Simulation summary

* theta-Al2O3 [C2/m, monoclinic], H interstitial next to a H interstitial (H_i–H_i), charge +1, spin 1/2, about C1 symmetry, nucleus: Al with 6 O at 1.85 to 2.01 Å, 3.99 Å from the atom with the most spin: HSE06 (remark: this charge is never the stable one; the isotropic part lacks core polarization) smallest-magnitude principal value of the ²⁷Al hyperfine tensor 16.1 MHz, aluminum-27 A-tensor principal value ranked second by magnitude 16.1 MHz, ²⁷Al principal hyperfine constant Aii (largest in magnitude) 20.2 MHz
* w-AlN, Li-on-Al substitution (LiAl), charge -1, spin 1/2, about C3v symmetry, nucleus: Al with 4 N at 1.82 to 1.92 Å, 3.77 Å from the atom with the most spin, mean of 6 alike: HSE06 (remark: the isotropic part lacks core polarization) smallest-magnitude principal value of the ²⁷Al hyperfine tensor -0.74 MHz, aluminum-27 A-tensor principal value ranked second by magnitude -1.67 MHz, ²⁷Al principal hyperfine constant Aii (largest in magnitude) -1.77 MHz